First-principles data

formula; space group; case; theory; calculated band gap Eg [eV]; lab value
AgMg2BO4; I-42m, #121; -; DFT-HSE06; 2.84; -
BaIrPdO6; P312; -0.8% biaxial strain in the (0001) plane; MS1; 0.21; -
IrRu3; Pm-3m, #221; -; DFT-r2SCAN; 0.00; -
Sr2ZnNAs; P2_1/m, #11; -; DFT-HSE06; 1.55; -
V5Pt3; P-4m2, #115; -; DFT-HSE06; 0.00; -
Ag2CuAl; P4mm, #99; -; HISS; 0.00; -
Mo5Sn; Cmmm; on the lattice of Ta5Sn; DFT-r2SCAN; 0.00; -
PdIn2; I4/mcm, #140; +1.6% biaxial strain in the (100) plane; DFT-HSE06; 0.00; -
Li2MgCdBiSb; Pmm2; +5.4% shear strain between [001] and [100]; r2SCANh; 1.10; -
In2Ga3P4Sb; R3m, #160; -1.6% biaxial strain in the (0001) plane; DFT-HSE06; 0.38; -
h-BN; P63/mmc; +3% shear strain between [0001] and [1-100]; GW (G₀W₀@HSE06); 6.44; unstrained BN (hexagonal, P63/mmc): band gap = 6.4 eV (approximate)
HfP2; P4/nmm, #129; -; revTPSS; 0.00; -
WTa3C4; Amm2, #38; -; TM; 0.00; -
AgInSe2; R3m, #160; -; DFT-HSE06; 0.00; AgInSe2 (I-42d): band gap = 1.18 eV
CaSnO3; R3c, #161; -; WC; 2.41; CaSnO3 (orthorhombic perovskite, Pnma): band gap = 4.4 eV
CuF3; P6_322, #182; -3% biaxial strain in the (10-10) plane, other dimensions held; DFT-HSE06; 0.43; -